Calculated properties

compound & symmetry & case & theory & remark & result \\
\hline
Ti₄SnS₁₀ & C2/m & +3.6% biaxial strain in the (001) plane, other dimensions held & HSE06+D3 & - & ⟨dNN⟩ 2.410 Å; shortest bond length from Ti to its first coordination sphere 2.349 Å; longest Ti bond length in the first coordination shell 2.532 Å \\
SnTiBr6 & C2/m & on the lattice of SnZrBr6 & HSE06+D3 & - & ⟨dNN⟩ 2.571 Å; average nearest-neighbor distance at the 6-coordinate Ti site 2.517 Å \\
Mn₃WO₆ & R3̄ & -1.5% uniaxial strain along [11-20], other dimensions held & DFT-r2SCAN & not the ground state & ⟨dNN⟩ 1.967 Å; shortest bond length from O to its first coordination sphere 1.928 Å; longest O bond length in the first coordination shell 2.328 Å \\
Pb4Bi4Se5Te5 & Pm & +2.4% biaxial strain in the (001) plane, other dimensions held & r²SCAN+rVV10 & - & ⟨dNN⟩ 3.047 Å; shortest bond length from Bi to its first coordination sphere 2.868 Å; longest Bi bond length in the first coordination shell 3.329 Å \\
Ba₂CoZnO₂S₂ & P3m1 & +3.6% biaxial strain in the (0001) plane, other dimensions held & DFT-r2SCAN & - & ⟨dNN⟩ 2.210 Å; shortest bond length from O to its first coordination sphere 1.847 Å; longest O bond length in the first coordination shell 1.887 Å \\
Hf₄NbC₄ & I4/m & -3% biaxial strain in the (001) plane, other dimensions held & DFT-r2SCAN & - & ⟨dNN⟩ 2.165 Å; shortest bond length from Hf to its first coordination sphere 2.162 Å; longest Hf bond length in the first coordination shell 2.310 Å \\
nickel monosilicide & Pmmn & +2.25% shear strain between [001] and [010] & DFT-r2SCAN & - & ⟨dNN⟩ 2.333 Å; shortest bond length from Si to its first coordination sphere 2.333 Å; longest Si bond length in the first coordination shell 2.385 Å \\
KLaSn2O6 & P4/mmm & +2.4% uniaxial strain along [100], other dimensions held & DFT-r2SCAN & - & ⟨dNN⟩ 2.200 Å; shortest bond length from O to its first coordination sphere 2.013 Å; longest O bond length in the first coordination shell 2.096 Å \\
tungsten digermanide & I4/mmm & +3.6% biaxial strain in the (001) plane, other dimensions held & DFT-r2SCAN & - & ⟨dNN⟩ 2.686 Å; shortest bond length from Ge to its first coordination sphere 2.646 Å; longest Ge bond length in the first coordination shell 2.831 Å \\
half-Heusler TiPtGe & - & +1.2% shear strain between [001] and [110] & DFT-HSE06 & - & ⟨dNN⟩ 2.559 Å; shortest bond length from Pt to its first coordination sphere 2.559 Å; longest Pt bond length in the first coordination shell 2.577 Å \\
W₂CoAg₄Cu & P4/mmm & on the lattice of W2CoPt4Cu & DFT-r2SCAN & - & ⟨dNN⟩ 2.720 Å; average nearest-neighbor distance at the 12-coordinate Ag site 2.736 Å \\
RbScGaF₇ & Amm2 & +2.4% uniaxial strain along [001], other dimensions held & DFT-HSE06 & - & ⟨dNN⟩ 2.079 Å; shortest bond length from Rb to its first coordination sphere 2.850 Å; longest Rb bond length in the first coordination shell 3.361 Å \\
cubic cesium lead trichloride & - & +3% uniaxial strain along [110], other dimensions held & DFT-r2SCAN & - & ⟨dNN⟩ 3.089 Å; shortest bond length from Cl to its first coordination sphere 2.837 Å; longest Cl bond length in the first coordination shell 2.880 Å \\
In3AlP2As2 & P1 & on the lattice of In3AlP2Sb2 & DFT-PBEsol & - & ⟨dNN⟩ 2.581 Å; average nearest-neighbor distance at the 4-coordinate As site 2.673 Å \\
TiCr2AlC2 & P63/mmc & +2% uniaxial strain along [0001], other dimensions held & DFT-PBEsol & - & ⟨dNN⟩ 2.109 Å; shortest bond length from C to its first coordination sphere 1.950 Å; longest C bond length in the first coordination shell 2.138 Å \\
Ba₃FeTa₂O₉ & P3̄m1 & +3% biaxial strain in the (0001) plane, other dimensions held & DFT-r2SCAN & - & ⟨dNN⟩ 2.191 Å; longest Ta bond length in the first coordination shell 2.125 Å \\
ordered GeS₀.₅Se₀.₅ & Pmn2₁ & +1.6% biaxial strain in the (010) plane, other dimensions held & r²SCAN+rVV10 & - & ⟨dNN⟩ 2.487 Å; shortest bond length from S to its first coordination sphere 2.420 Å; longest S bond length in the first coordination shell 2.468 Å \\
Rb₂InBiBr₆ & Fm3̄m & on the lattice of Rb2InBiI6 & DFT-HSE06 & - & ⟨dNN⟩ 3.265 Å; average nearest-neighbor distance at the 2-coordinate Br site 3.149 Å \\
Ti2FePtNi4Pd4 & P1 & on the lattice of Mn2FePtNi4Pd4 & DFT-PBEsol & - & ⟨dNN⟩ 2.550 Å; average nearest-neighbor distance at the 12-coordinate Ti site 2.634 Å \\
NiAgCu₂ & P2/m & +2% biaxial strain in the (100) plane, other dimensions held & DFT-r2SCAN & - & ⟨dNN⟩ 2.621 Å; shortest bond length from Ni to its first coordination sphere 2.621 Å; longest Ni bond length in the first coordination shell 2.721 Å \\
Hf₆CN₂ & P3̄1m & -1.5% biaxial strain in the (10-10) plane, other dimensions held & DFT-r2SCAN & - & ⟨dNN⟩ 2.232 Å; shortest bond length from C to its first coordination sphere 2.239 Å; longest C bond length in the first coordination shell 2.262 Å \\
Ba3Sr5Mg & Imm2 & +1.5% biaxial strain in the (010) plane, other dimensions held & DFT-r2SCAN & - & ⟨dNN⟩ 4.043 Å; shortest bond length from Mg to its first coordination sphere 3.954 Å; longest Mg bond length in the first coordination shell 3.993 Å \\
ScTi₂NbO₇ & Cmcm & on the lattice of Lu2ScNbO7 & DFT-r2SCAN & - & ⟨dNN⟩ 1.997 Å; average nearest-neighbor distance at the 7-coordinate Ti site 2.295 Å \\
MgPb₄S₅ & R3̄m & -1.5% uniaxial strain along [11-20], other dimensions held & DFT-HSE06 & - & ⟨dNN⟩ 2.861 Å; shortest bond length from Mg to its first coordination sphere 2.690 Å; longest Mg bond length in the first coordination shell 2.746 Å \\